DFT results

Formula & System & Functional & Remark & Infrared intensity gained (per cell, as that of one line of the same height) [km/mol] \\
\hline
otherwise H-passivated Si(001)-(2×1) surface & gain peak (mostly the Si-H stretch of SiH bonded to three Si) in the infrared difference spectrum (after less before, reacting groups only, field normal to the surface, 20 cm-1 line width) of the step Cl* + H* → HCl(g) (with one atom from each of two neighbouring top atoms that aren't dimerised (SiH-Cl and SiH-H); each site atom also has an outer H), A$_{cell}$ = 2.4 nm² & r²SCAN+rVV10 & not checked against measurements; this method's intensities are noisy on Si and Ge, and weak ones by twofold or more; the product may have lower forms & 34 \\
(101) surface of α-cristobalite SiO$_2$ with 4.9 Q³ silanols/nm² & gain peak (mostly the symmetric C-H stretch of CH3 bonded to O) in the infrared difference spectrum (after less before, reacting groups only, field normal to the surface, 20 cm-1 line width) of the step O-H* + Si(nPr)(OMe)3 → O-Si(nPr)(OMe)2* + MeOH, A$_{cell}$ = 1.6 nm² & r²SCAN+rVV10 & not checked against measurements; the product may have lower forms & 46 \\